interstitial O near the interface of SiO2 on 4H-SiC(11-20), 0.6 Å into the amorphous SiO2 from interface 1, bonded to 2 Si at charge +2, bonded to 2 Si at charge -2 | HSE06 hybrid DFT (remark: one site in one model; a metastable level; the defect moves or rebonds away from this site; this method missed its lab check) | transition level above valence band of amorphous SiO2 (+1/0) 3.22 eV | transition level below conduction band of amorphous SiO2 (+1/0) 4.25 eV